Computed values

compound; case; functional; remark; lower limit of the common logarithm of the Mo(110)-to-AlN uptake-rate ratio at 250 °C; upper limit of log10(R_Mo(110)/R_AlN) for uptake at 250 °C
bare Mo(110) vs. AlN(0001) with every outermost Al atom capped, NH2:NH3 = 3:1; "initial uptake of MoO2Cl2 after the inhibitor butylphosphonic acid (100 Pa; a full layer wherever it stays), partial pressure of the precursor: 10 Pa"; transition-state theory on optB88-vdW//r2SCAN+rVV10 (no better than guessing on published processes); "r2SCAN+rVV10 missed its lab check on sticking probabilities; first steps on ideal surfaces, not a film's selectivity; the limits are for a further step that takes 1 s or no time; this approach missed its lab check on selectivity"; -24.5; -21.6